Crystal; Symmetry; Case; Method; Density of states within about 0.2 eV of the Fermi level [states/eV per atom]; Energy relative to the unstrained cell [meV/atom]; Uniaxial stress, positive in tension [GPa]
Hf2NbAl; Cmcm; -2% uniaxial strain along [001]; GGA-PBEsol; 0.801; 3.710; -3.201